Q: What does r²SCAN ΔSCF on r²SCAN+rVV10 geometries give for a surface O atom (bonded to 2 Ti, and to Ti of the adsorbate; 0.9 Å below the adsorbate-free surface's top heavy atom) beside the adsorbed product of the step O-H* + TiCl4 → O-TiCl3* + HCl on hydroxylated anatase TiO2(001) slab with 4.7 terminally bound OH per nm² of surface (coverage 0.78 × 10¹⁴ cm⁻²) (remark: its lab check passed, but had no case like this; the real surface's full reconstruction is left out; the product may have lower forms)?
A: The O 1s core-level binding energy (CLBE, from the surface's pre-adsorption vacuum level, aligned to one measured peak) is 535.71 eV, the O 1s chemical shift referenced to the substrate's own O 1s line is 0.06 eV, the initial-state contribution to the O 1s core-level shift relative to the substrate peak is -0.08 eV and the final-state (screening) contribution to the O 1s binding energy shift from the substrate line is 0.14 eV.

Task: estimate the r²SCAN+rVV10 result for w-Al0.67Sc0.33N:(Ti,C) with Ti substituting 8.33% of cations and C substituting 8.33% of anions (cell and ions relaxed to zero stress, one Al28Sc16Ti4C4N44 SQS cell, single ferroelectric domain) (remark: not checked against measurements).
Answer: piezoelectric coefficient e33 2.90 C/m², piezoelectric coefficient e31 -0.75 C/m², piezoelectric coefficient e15 -0.18 C/m² and piezoelectric stress constant e31,f of a clamped thin film -2.89 C/m²

Task: estimate the scalar-relativistic LDA result for the Pt–Au pair (neutral atoms, isolated) (head-on approach along the lowest potential curve found, at the stated c.m. energy) (remark: not checked against measurements; lacks spin-orbit coupling, which matters here).
Answer: r_min(E = 1 eV) 1.912 Å, r_min(E = 3 eV) 1.849 Å, r_min(E = 10 eV) 1.708 Å, r_min(E = 30 eV) 1.518 Å and r_min(E = 100 eV) 1.267 Å

Q: What does r²SCAN give for a Zn atom (bonded to 4 O at 1.97 to 2.11 Å) in amorphous mixed oxide of indium, gallium and zinc in the atomic proportions 1:3:6 (no defects, quench #4) (remark: such values missed their lab check; a learned potential made the glass)?
A: The ⁶⁷Zn NMR quadrupolar coupling parameter C_Q is 43.1 MHz and the asymmetry parameter η of the electric field gradient tensor is 0.03.

Q: What does rev-vdW-DF2 give for substitutional Ga at the Ru site 1.3 Å below the Al-terminated RuAl(100) surface?
A: The signed vertical distance of Ga above the clean slab's top atoms is -1.55 Å, the Ga displacement from the ideal lattice site is 0.29 Å, the distance between Ga and the closest Al atom is 2.62 Å, the distance between Ga and the closest Ru atom is 2.65 Å, the AIM atomic charge q_Ga is -0.50 e and the Δr_max (host atoms) is 0.18 Å.

Q: What does ωB97M(2) with measured sublimation enthalpies give for the gas-to-solid reaction forming one Mo(s) from MoBr4(g) and 4/3 NH3(g), with 2/3 N2(g) and 4 HBr(g) as by-products (remark: the same calculation in ωB97M-V missed its lab check)?
A: The 298 K reaction enthalpy is 0.83 eV.

Task: estimate the rev-vdW-DF2 with HSE06 band edges result for potassium at an interstitial site in wurtzite GaN (each chemical potential set to the energy per atom of the pure element) (remark: a lower state may be missing; not checked against measurements).
Answer: defect formation energy E^f for a mid-gap Fermi level 7.23 eV and lowest-formation-energy charge state at midgap 1 e

Q: What does r²SCAN+rVV10//rev-vdW-DF2 give for the elementary step Rh(CH2CHCH2)3* → Rh(CH2CHCH2)2(CH2CHCH)* + H* on H-covered Rh(111) with 12.7 preadsorbed H atoms per nm² (1.57 nm² of surface per periodic cell) (remark: the same calculation in rev-vdW-DF2 missed its lab check on clean surfaces' barriers; the slab's lower magnetic state isn't used)?
A: The intrinsic activation energy of the surface step, from the adsorbed reactant is 0.64 eV and the transition-state energy relative to that on the clean surface, both referenced to the gas phase is 0.20 eV.

Q: What does r²SCAN give for an H atom (of a hydroxyl; nearest O at 0.977 and 2.00 Å; its O has In at 2.14 Å (which has 5 O), In at 2.31 Å (6 O), In at 2.38 Å (6 O)) at an O vacancy holding two H (charge +2; as one H on metal and a hydroxyl; the missing O was bonded to 2 In, 1 Ga and 1 Zn; nearest metals Ga at 1.8 Å, In at 2.2 Å, Zn at 2.5 Å, In at 2.5 Å and In at 3.6 Å) in amorphous mixed oxide of indium, gallium and zinc in the atomic proportions 2:3:1 (remark: such values missed their lab check, which had only other elements; a learned potential made the glass)?
A: The ²H quadrupole coupling constant C_Q is 0.259 MHz and the asymmetry parameter η of the electric field gradient tensor is 0.07.

Q: What does PBEsol ΔSCF on r²SCAN+rVV10 geometries give for an N atom (in C6H19AlN3; bonded to 2 C and Al; accepting an H bond from O) of reacted Al(NMe2)3 (turned into C6H19AlN3 (with H from the slab, on Al and O)) on am-Al2O3 with a surface OH concentration of 7.2 per nm² (coverage 0.90 × 10¹⁴ cm⁻²) (remark: its lab check passed, but had no case like this; one small patch, and a learned potential made the glass; the surface is metastable, as it has a lower form; other products may be lower)?
A: The N 1s core-level binding energy (CLBE, from the surface's pre-adsorption vacuum level, aligned to one measured peak) is 403.48 eV.

Task: estimate the transition-state theory on optB88-vdW//r²SCAN+rVV10 (no better than guessing on published processes) result for the initial uptake of tricarbonyl(trimethylenemethane)ruthenium after the inhibitor 1-hexyne (100 Pa; a layer with a one-molecule gap in each cell wherever it stays) on bare Ru(0001) versus methylated amorphous SiO2 (a model of SiOCH), with 2.8 Si-CH3 and 1.4 OH per nm² (precursor at 10 Pa) (remark: r2SCAN+rVV10 missed its lab check on sticking probabilities; first steps on ideal surfaces, not a film's selectivity; one patch of a glass that a learned potential made; the limits are for a further step that takes 1 s or no time; the slab may have a lower form; this approach missed its lab check on selectivity; uptake on Ru(0001) is rough; uptake on SiOCH may be too low).
Answer: lower limit of log_10[R_uptake(Ru(0001))/R_uptake(SiOCH)] at 250 °C -19.2, lower limit of log_10[R_uptake(Ru(0001))/R_uptake(SiOCH)] at 350 °C -16.3, upper limit of log10 of the uptake rate on Ru(0001) over that on SiOCH at 250 °C -17.6 and upper limit of log10 of the uptake rate on Ru(0001) over that on SiOCH at 350 °C -12.7

Q: What does r²SCAN+rVV10 give for the reaction O-H* + Hf(NO3)4 → O-Hf(NO3)3* + HNO3 at a full inhibitor layer of (dimethylamino)trimethylsilane (bound by SiMe3(NMe2) + H* → SiC3H9* + C2H7N; 2.8 per nm²), less one molecule per cell, on amorphous SiO2 film surface with an areal OH density of 4.1/nm² (cell footprint 1.45 nm²) (remark: one patch of a glass that a learned potential made; the slab has a lower form)?
A: The shorter reacting H-O distance at the transition state is 1.18 Å, the longer forming-or-breaking H-O distance at the TS is 1.24 Å, the reacting Hf-O distance at the transition state, shortest of 3 is 2.18 Å and the reacting hafnium–oxygen distance at the transition state, longest of 3 is 3.47 Å.

Q: What does transition-state theory on r²SCAN+rVV10 give for the reaction C5H13O2Si* + H2 → C5H14O2Si + H* at a full inhibitor layer of trimethoxy(propyl)silane (bound by Si(nPr)(OMe)3 → SiC5H13O2* + CH2O* + ½ H2; 2.0 per nm²) on clean (110) facet of W (10 Pa gas pressure, 1.48 nm² cell) (remark: this method missed its lab check on layers' densities and losses; the reference surface relaxed to a lower form)?
A: The Arrhenius activation energy of the gaseous product's desorption step, 250 °C is 1.68 eV, the log10 A (s⁻¹) for desorption of the gaseous product at 250 °C is 21.5 and the log10 of the rate coefficient for desorption of the gaseous product in s⁻¹ at 250 °C is 5.4.

Task: estimate the optB88-vdW//rev-vdW-DF2 result for the CH3CCCCH2* → CH2CCCCH2* + H* step on ruthenium/silicon-terminated CsCl-type RuSi(110) (remark: the same calculation in rev-vdW-DF2 missed its lab check).
Answer: intrinsic activation energy of the surface step, from the adsorbed reactant 0.89 eV

Q: What does rev-vdW-DF2 give for the reaction Ru(C6H6)(chd)* → Ru(cyclo[CH2CHCHCHCHCH])(C6H6)* + H* on Ru(0001) precovered with 7.5 H per nm² (1.59 nm² cell, chd: 1,3-cyclohexadiene) (remark: this method missed its lab check on clean surfaces' barriers)?
A: The intrinsic activation energy of the surface step, from the adsorbed reactant is 1.24 eV and the transition-state energy relative to that on the clean surface, both referenced to the gas phase is 0.14 eV.

Task: estimate the r²SCAN+rVV10//rev-vdW-DF2 result for the surface reaction cyclo[CH2CH2CH2CH2CH2CH](ads) → cyclo[CH2CH2CH2CH2CHCH](ads) + H(ads) on Co(0001) (remark: not checked against measurements).
Answer: reaction energy for separately adsorbed reactants and products -0.49 eV